MnAgNaBr6 [P312] by r2SCAN+U+rVV10 shifted to the HSE06 gap => ordinary index no at 589 nm (E ⊥ c) 2.17, refractive index for 589 nm light polarised parallel to the c-axis 2.01